The (11-20) surface of wurtzite AlAs (space group P63mc) (6.0 Å film) was studied in RPBE+D3 (remark: doubtful: it includes the strain energy of another functional's geometry), where its surface formation energy equals 0.85 J/m^2.
Within GGA-PBEsol, a Li₂Mg₄CoAu(11-20) slab (space group R-3m) (4.5 Å thick) is found to have a surface formation energy of 0.91 J/m^2.